Simulation summary

Crystal  Case  Functional  Remark  C_Q(¹⁷O) [MHz]
a-InGaZnO$_{4}$ (low density, 4.75 g/cc)  O atom (bonded to 1 In and 2 Ga at 1.83 to 2.19 Å), quenched, defect-free, sample ID 8  r²SCAN with semicore states  such values missed their lab check; a learned potential made the glass  5.31
amorphous In-Zn oxide (In:Zn = 5:1)  O atom (bonded to 3 In; 1.34 Å from the defect) at interstitial H (charge -1; as a hydroxyl; nearest metals In at 2.7 Å, In at 2.8 Å, In at 2.8 Å, In at 2.8 Å and In at 2.9 Å)  HSE06 on r²SCAN geometries  such values missed their lab check; a learned potential made the glass; metals trap two of the electrons, and in HSE06 such forms are almost never as stable as charge +1; includes a lasting rearrangement of the glass; the sign means little, as η is near 1  1.41